When ordered YOI0.5Cl0.5 in P4mm is calculated with hybrid DFT (HSE06), the calculated minimum direct energy gap is 4.82 eV.
We ran DFT (r2SCAN) on ordered Sc0.5Al0.5N in R-3m and found that its calculated minimum direct energy gap is 3.02 eV.
We ran hybrid DFT (HSE06) on Li4SnS4 in I-42m and found that its calculated minimum direct energy gap is 3.81 eV. As measured, Li4SnS4 (orthorhombic, Pnma) has a band gap of 3.54 eV.
When LiIn2S3I in Cm is calculated with hybrid DFT (HSE06), the calculated minimum direct energy gap is 2.28 eV.
When YBiO2Br2 in P2_1/m is calculated with hybrid DFT (HSE06), the calculated minimum direct energy gap is 4.67 eV.
When CaCu2S2 in P42/m is calculated with hybrid DFT (HSE06), the calculated minimum direct energy gap is 1.81 eV.
We ran hybrid DFT (HSE06) on SrS2 in I4/mcm and found that its calculated minimum direct energy gap is 3.04 eV.
When YCuTe2 in P6_3mc is calculated with hybrid DFT (HSE06), the calculated minimum direct energy gap is 1.91 eV.
When potassium tetrafluoropalladate(II) in C2/m is calculated with hybrid DFT (HSE06), the calculated minimum direct energy gap is 4.46 eV.
When BaHg2ZnS4 in I222 is calculated with hybrid DFT (HSE06), the calculated minimum direct energy gap is 2.34 eV.
When Ba3Mg6Bi5Sb in Pnma is calculated with hybrid DFT (HSE06), the calculated minimum direct energy gap is 1.14 eV, the mass per unit volume is 5.75 g/cm3 and the energy relative to competing phases is 43 meV/atom.
When bismuth oxyselenide in I4/mmm is calculated with hybrid DFT (HSE06), the calculated minimum direct energy gap is 2.20 eV.
When ordered Rb0.5Na0.5MgH3 in Fm-3m is calculated with hybrid DFT (HSE06), the calculated minimum direct energy gap is 4.08 eV.
When sodium yttrium oxide in R-3m is calculated with hybrid DFT (HSE06), the calculated minimum direct energy gap is 6.04 eV.
We ran HSE06+D3 on HgSeSO7 in P2_1/c and found that its calculated minimum direct energy gap is 4.09 eV, its mass per unit volume is 4.95 g/cm3 and its energy relative to competing phases is 83 meV/atom.
We ran HSE06+D3 on LiIO3 in R-3 and found that its calculated minimum direct energy gap is 4.99 eV, its mass per unit volume is 4.47 g/cm3 and its energy relative to competing phases is 104 meV/atom. Measurements on LiIO3 (P63) find a density of 4.502 g/cm³ (305 K).
When BaAg2S2 in P-3m1 is calculated with hybrid DFT (HSE06), the calculated minimum direct energy gap is 2.00 eV.
When AlVMoO7 in P2_1 is calculated with DFT (r2SCAN), the calculated minimum direct energy gap is 3.32 eV.
We ran r2SCAN+U on Sr2CeNiO6 in P21/c and found that its calculated minimum direct energy gap is 1.74 eV.
When Cs2ZnO2 in I4/mmm is calculated with hybrid DFT (HSE06), the calculated minimum direct energy gap is 3.52 eV.
When K2GeTeO6 in R3 is calculated with hybrid DFT (HSE06), the calculated minimum direct energy gap is 4.97 eV.
When Cs2ZrI6 in Fm-3m is calculated with hybrid DFT (HSE06), the calculated minimum direct energy gap is 2.64 eV.
When PbGeS2 in Pmc21 is calculated with rev-vdW-DF2, the calculated minimum direct energy gap is 1.20 eV.
When heterogenite (cobalt oxyhydroxide) in R-3m is calculated with r2SCAN+U, the calculated minimum direct energy gap is 2.83 eV.